Task: estimate the r²SCAN result for a substitutional Pd impurity at the Cu site (PdCu) in NbRh2Cu (No. 123) (on 1 of 8 sublattice sites).
Answer: density of electronic states g(E) within roughly 0.4 eV on either side of the Fermi level 0.289 states/eV per atom